Simulation summary

At the LAK level, RuNbO4 (space group Cmmm) (+0.8% biaxial strain in the (100) plane) shows an electronic density of states near the Fermi level (within about 0.2 eV) of 0.373 states/eV per atom, a spin polarisation near the Fermi level of -72.11 % and a highest spin moment of any atom of 0.822 Bohr magnetons.